First-principles data

r2SCAN-D4//ωB97X-D3(BJ) run on gas-phase DEA reaction CF2BrI + e⁻ → CF2I⁻ + Br (remark: not checked against measurements) finished: thermodynamic threshold (T = 0 K) = 0.28 eV
r2SCAN-D4//ωB97X-D3(BJ) run on gas-phase electron–AsH(NH2) collision process yielding the As(NH2)⁺ fragment ion, a neutral H atom and 2 free electrons (remark: not checked against measurements) finished: thermodynamic threshold (T = 0 K) = 10.47 eV
ωB97M-V//ωB97X-D3(BJ) run on gas-phase dissociative attachment (e + PO(OH) → OH + PO⁻) (remark: not checked against measurements) finished: thermodynamic threshold (T = 0 K) = 3.75 eV
ωB97M-V//ωB97X-D3(BJ) run on gas-phase dissociative electron attachment e⁻ + BCl2(NMe2) → BCl(NMe2) + Cl⁻ (remark: not checked against measurements) finished: thermodynamic threshold (T = 0 K) = 1.66 eV